Q: What does HSE06+D3(BJ) give for Cd2 Hg1 O3 in Cc, No. 9 (remark: doubtful: it includes the strain energy of another functional's geometry)?
A: The energy of mixing from HgO and CdO in the C2/c structure is 31.93 meV/atom.